Simulation summary

## AlCl2 adsorbed on Al-terminated D023-ZrAl3(110)
rev-vdW-DF2 results
remark: this method missed its lab check
formation energy referenced to solid Al and gas-phase HCl and H$_{2}$: -3.40 eV

## O interstitial near the amorphous HfO$_{2}$/amorphous InGaZnO$_{4}$ interface, 0.0 Å into the amorphous HfO2 from interface 1, bonded to 2 O at charge +2, bonded to 1 Ga + 1 Hf + 1 Zn at charge -2, Fermi level at the VBM of amorphous InGaZnO4, against O2 molecules
HSE06 results
remark: one site in one model; not checked against measurements
formation energy, charge state +1: -0.62 eV

## As_In near the interface of HfO$_{2}$ on InAs(001) with In termination, 3.5 Å into the InAs from interface 2, the lower cation-terminated (001) face of InAs against HfO2, at a site bonded to 4 As, Fermi level at the VBM of InAs, against grey As and tetragonal In
r2SCAN results
remark: one site in one model; not checked against measurements
formation energy, charge state +2: 1.54 eV
formation energy, charge state +1: 1.84 eV
formation energy, charge state 0: 2.12 eV

## cyclic adsorbate cyclo[CCHCHCHCCHCHCH] on a Rh(100) slab
RPBE//rev-vdW-DF2 results
remark: the same calculation in rev-vdW-DF2 missed its lab check
E$_{f}$ (vs. CH$_{4}$(g), H$_{2}$(g)): 10.39 eV

## W vacancy near the interface of amorphous HfO$_{2}$ on monolayer WSe$_{2}$, 3.2 Å into the monolayer WSe2 from interface 1, at a site bonded to 6 Se, Fermi level at the VBM of monolayer WSe2, against bcc W
HISS results
remark: one site in one model; a hybrid's energy for a metal is a doubtful reference; not checked against measurements
formation energy, charge state -1: 6.12 eV

## SiH3 adsorbed on Ir(111) precovered with 7.8 Cl per nm², 1.03 nm² cell
rev-vdW-DF2 results
remark: this method missed its lab check on clean surfaces; a bond is so stretched that an adsorbate may be little more than its pieces; the layer rearranges into a higher form than its reference, and a lower one may exist; an adsorbed state may be short-lived; the search may have missed a lower arrangement of the layer
E$_{f}$ (vs. SiH$_{4}$(g), H$_{2}$(g)): -1.38 eV

## Al(C$_{2}$H$_{5}$)(ads) on NiAl(100) with Al termination
rev-vdW-DF2 results
remark: this method missed its lab check
formation energy referenced to solid Al and gas-phase CH$_{4}$ and H$_{2}$: 0.18 eV

## CHCHCHCC on the Al/Cu-terminated η2-CuAl(001) surface, with a the longest and b the shortest cell axis
r2SCAN+rVV10//rev-vdW-DF2 results
remark: the same calculation in rev-vdW-DF2 missed its lab check; the surface itself rearranges
E$_{f}$ (vs. CH$_{4}$(g), H$_{2}$(g)): 7.87 eV

## carbon substituted for silicon near the interface of SiO$_{2}$ with the (11$\bar{2}$0) face of 4H-SiC, 2.3 Å into the 4H-SiC from interface 1, at a site bonded to 4 C, Fermi level at the VBM of 4H-SiC, against graphite and Si
r2SCAN results
remark: one site in one model; not checked against measurements
formation energy, charge state +1: 4.14 eV
formation energy, charge state 0: 3.63 eV

## SiH$_{3}$* on NbSi$_{2}$(10$\bar{1}$2) (Si-terminated) with 16.9 Nb per nm² pre-adsorbed, supercell area of 1.53 nm²
RPBE//rev-vdW-DF2 results
remark: the same calculation in rev-vdW-DF2 missed its lab check on clean surfaces; the surface itself rearranges; the layer rearranges into a lower form than its reference; an adsorbed state may be short-lived; the layer is metastable
E$_{f}$ (vs. SiH$_{4}$(g), H$_{2}$(g)): -1.74 eV
ΔΔE_ads vs. clean surface (positive = weaker binding): -1.34 eV

## interstitial hydrogen near the interfaces of SiO$_{2}$ with the two polar faces of GaN, 1.6 Å into the amorphous SiO2 from interface 1, the Ga face, (0001), of GaN against SiO2, bonded to 1 O at charge +1, bonded to 1 Ga at charge -1, Fermi level at the VBM of GaN, against H2 molecules
r2SCAN results
remark: one site in one model; the H stays a proton, with its electrons on the stack's own atoms; not checked against measurements
formation energy, charge state 0: 0.47 eV

## NH$_{2}$NH on EtCp-precovered Ru(10$\bar{1}$5) (1.8 EtCp/nm²), supercell area of 1.69 nm²
rev-vdW-DF2 results
remark: this method missed its lab check on clean surfaces
E$_{f}$ (vs. NH$_{3}$(g), H$_{2}$(g)): 0.13 eV